Calculated properties

Compound; Space group; Method; Result
HgK4Sb2; R-3m, rhombohedral; r2SCAN+rVV10; "min. optical phonon freq. (Γ point) 24 cm-1; maximum phonon frequency ω_max at Γ (with NAC) 203 cm-1"
CdP2Si; Pna2_1, orthorhombic; r2SCAN+rVV10; "min. optical phonon freq. (Γ point) 58 cm-1; maximum phonon frequency ω_max at Γ (with NAC) 521 cm-1"
K4Po3; P6_3mc, hexagonal; r2SCAN+rVV10; "min. optical phonon freq. (Γ point) -3 cm-1; maximum phonon frequency ω_max at Γ (with NAC) 128 cm-1"
monoclinic As2Se3; P21/c; r2SCAN+rVV10; "min. optical phonon freq. (Γ point) 20 cm-1; maximum phonon frequency ω_max at Γ (with NAC) 282 cm-1"
RbBiS2; R-3m; r2SCAN+rVV10; "min. optical phonon freq. (Γ point) 51 cm-1; maximum phonon frequency ω_max at Γ (with NAC) 269 cm-1"
KNaSn; P6_3/mmc, hexagonal; r2SCAN+rVV10; "min. optical phonon freq. (Γ point) -10 cm-1; highest Γ-point phonon frequency without LO–TO splitting 167 cm-1"
CsLiMoO4; Cm, monoclinic; r2SCAN+rVV10; "min. optical phonon freq. (Γ point) 36 cm-1; maximum phonon frequency ω_max at Γ (with NAC) 945 cm-1; mean wavenumber of the polar vibrational modes 92 cm-1"
C3N6Y2; C2/m, monoclinic; r2SCAN+D4; "min. optical phonon freq. (Γ point) 112 cm-1; maximum phonon frequency ω_max at Γ (with NAC) 2267 cm-1"
Cs3Sb2I9; R3m; r2SCAN+rVV10; "min. optical phonon freq. (Γ point) 17 cm-1; maximum phonon frequency ω_max at Γ (with NAC) 172 cm-1"
perovskite F3KMg; Pm-3m, cubic; r2SCAN+rVV10; "min. optical phonon freq. (Γ point) 165 cm-1; maximum phonon frequency ω_max at Γ (with NAC) 580 cm-1"
Cs2P2Pd; Cmcm, orthorhombic; r2SCAN+rVV10; "min. optical phonon freq. (Γ point) 44 cm-1; maximum phonon frequency ω_max at Γ (with NAC) 504 cm-1"
KNaNb2O6; R3, rhombohedral; r2SCAN+rVV10; "min. optical phonon freq. (Γ point) 70 cm-1; maximum phonon frequency ω_max at Γ (with NAC) 927 cm-1"
orthorhombic GeSe; -; r2SCAN+rVV10; "min. optical phonon freq. (Γ point) 35 cm-1; maximum phonon frequency ω_max at Γ (with NAC) 236 cm-1"
LaLiTe2; P2_1/c, monoclinic; r2SCAN+rVV10; "min. optical phonon freq. (Γ point) 55 cm-1; maximum phonon frequency ω_max at Γ (with NAC) 356 cm-1"
ClLaO4Pb3; I4mm, tetragonal; r2SCAN+rVV10; "min. optical phonon freq. (Γ point) 33 cm-1; maximum phonon frequency ω_max at Γ (with NAC) 521 cm-1; smallest principal static dielectric constant 8.93"
Be2F6KLi; P4_2/nnm, tetragonal; r2SCAN+rVV10; "min. optical phonon freq. (Γ point) -38 cm-1; maximum phonon frequency ω_max at Γ (with NAC) 989 cm-1"
Cl6IrLiTl2; P-3m1, trigonal; r2SCAN+rVV10; "min. optical phonon freq. (Γ point) 34 cm-1; maximum phonon frequency ω_max at Γ (with NAC) 382 cm-1; mean wavenumber of the polar vibrational modes 43 cm-1"
beta-SnS; Cmcm; r2SCAN+rVV10; "min. optical phonon freq. (Γ point) -94 cm-1; maximum phonon frequency ω_max at Γ (with NAC) 295 cm-1"
α-INZr; -; r2SCAN+rVV10; "min. optical phonon freq. (Γ point) 40 cm-1; maximum phonon frequency ω_max at Γ (with NAC) 668 cm-1; mean wavenumber of the polar vibrational modes 154 cm-1"
AgTe2Y; P-42_1m, tetragonal; r2SCAN+rVV10; "min. optical phonon freq. (Γ point) 40 cm-1; maximum phonon frequency ω_max 197 cm-1"
Tl2CdSnTe4; I-42m; r2SCAN+rVV10; "min. optical phonon freq. (Γ point) 25 cm-1; maximum phonon frequency ω_max at Γ (with NAC) 194 cm-1"
Cu2NaS2; Pnnm, orthorhombic; rev-vdW-DF2; "min. optical phonon freq. (Γ point) 48 cm-1; highest Γ-point phonon frequency without LO–TO splitting 348 cm-1"
HPRuSr; P4/nmm, tetragonal; r2SCAN+rVV10; "min. optical phonon freq. (Γ point) 82 cm-1; highest Γ-point phonon frequency without LO–TO splitting 980 cm-1"
monoclinic Al2O8Si2Sr; C2/c, monoclinic; r2SCAN+rVV10; "min. optical phonon freq. (Γ point) 31 cm-1; maximum phonon frequency ω_max at Γ (with NAC) 1144 cm-1"